DFT results

Within r²SCAN+rVV10, a bilayer of GaSe-type GaInS2 (S-Ga-In-S from the bottom) on SnSe2 with its upper layer shifted 5/12 of the cell's long diagonal from AbC CbbC stacking (sites lettered from the bottom, anions in capitals, strained to a common lattice, AbC AccA is at 1/3) (remark: not checked against measurements) is found to have an energy relative to AbC AccA stacking of 8.11 meV per unit cell, a vertical distance between the nearest atomic planes of adjacent layers of 3.245 angstrom and an electrostatic potential difference (vacuum above minus vacuum below) of -322.0 mV.